Computed values

epsilon-GaSe, neutral Vac_Ga defect, 2g position, fractional coordinates 0, 0, 0.08, Ga-rich chemical potential / r²SCAN+rVV10 / energy of formation: 2.54 eV
Mg4Te3S (Pmn21), (100) surface, ending in Mg over 2 Te, from the bulk band edges / r²SCAN+rVV10 / IP: 6.28 eV
V₂O₅ (C2/m), (001) face, terminated by O over V / r²SCAN+rVV10 / scalar surface stress ½ Tr f (positive if tensile): 0.8 N/m
α-quartz SiO2 (P3221), C on Si's site next to N on O's site / r2SCAN meta-GGA / pairing energy (positive means attraction) for C_Si⁰ + N_O⁰ → (C_Si–N_O)⁰: 0.87 eV / pairing energy (positive means attraction) for C_Si⁰ + N_O¹⁻ → (C_Si–N_O)¹⁻: 0.74 eV
Mn₃La₁₁C₁₈ (R3̄), (0001) face, terminated by La over La₉Mn₃C₁₈ / r2SCAN meta-GGA / workfunction: 2.44 eV
YAlF6 (Fm-3m), O on F's site / r²SCAN with HSE06 band edges / (1+/0) level relative to the valence band maximum: 1.86 eV / (1+/0) level's depth below the conduction band minimum: 7.70 eV / (0/1-) level relative to the valence band maximum: 4.77 eV / (0/1-) level's depth below the conduction band minimum: 4.79 eV
Ga3AlO6 (R-3), (10-11) surface, ending in AlO over O / r2SCAN meta-GGA / surface energy per unit area: 1.86 J m-2
double perovskite Ba2YSbO6 (Fm-3m), N on O's site / HSE06 hybrid DFT / (1+/0) level relative to the valence band maximum: 1.24 eV / (1+/0) level's depth below the conduction band minimum: 4.48 eV / (0/1-) level relative to the valence band maximum: 2.17 eV / (0/1-) level's depth below the conduction band minimum: 3.55 eV